DFT results

Q: What does HSE06 give for a Si vacancy with added 3 H near the interface of nitrided SiO2 on 4H-SiC(11-20) (interface 1, depth 2.2 Å on the 4H-SiC side) (remark: one site in one model; a nearby site is lower; a lower state of another sort isn't counted; not checked against measurements)?
A: The binding energy (positive if bound) relative to 3 free H atoms (Fermi level at the CBM of 4H-SiC) is 11.60 eV.